{"formula": "ScInN2(110) surface", "sg": "P4/mmm", "case": "6.8 Å slab", "xc": "PBEsol", "WF [eV]": 3.90}